Computed values

[DFT-PBEsol] Hg4SSeTe2 (No. 1): E_f = -0.15 eV atom⁻¹
[PET-OMAD-S (machine-learned potential)] AlMo (No. 12): E_f = -0.13 eV atom⁻¹
[MACE-MPA-0 (machine-learned potential)] AgO8P2Rh (No. 12): E_f = -1.59 eV atom⁻¹
[AM05] Al3Cu3Rh (No. 160) (remark: doubtful: it includes the strain energy of another functional's geometry): E_f = -0.24 eV atom⁻¹
[r²SCAN+D3(BJ)] ordered Sn0.25Ge0.75P (No. 166): E_f = 0.04 eV atom⁻¹
[DFT-r2SCAN] MgOSr3 (No. 221): E_f = -1.17 eV atom⁻¹
[rVV10] TiSHCl (R3m): E_f = -1.18 eV atom⁻¹
[MACE-MPA-0 (machine-learned potential)] InO6Sc2Ti (No. 146): E_f = -3.01 eV atom⁻¹
[DFT-PBEsol] TiTa2RhAl8 (Pmm2): E_f = -0.37 eV atom⁻¹
[DFT-PBEsol] F2MoOTl (No. 74), C2/m-type ordering: E_f = -1.65 eV atom⁻¹
[DFT-PBEsol] AlLaPd (No. 187): E_f = -0.69 eV atom⁻¹
[DFT-HSE06] In5AlP5Sb (P3m1) (remark: doubtful: it includes the strain energy of another functional's geometry): E_f = -0.31 eV atom⁻¹
[rVV10] C14H14N4Se6 (P-1): E_f = 0.03 eV atom⁻¹
[PET-MAD-S 1.6 (machine-learned potential)] Ge3SSe2SnTe (No. 38) (remark: doubtful: the cell's symmetry or starting geometry may have kept it from a lower structure): E_f = -0.17 eV atom⁻¹
[r²SCAN+rVV10] MoTe8Ti2V (No. 25): E_f = -0.51 eV atom⁻¹
[DFT-PBEsol] Ag2F3LiMoO3 (No. 146): E_f = -1.77 eV atom⁻¹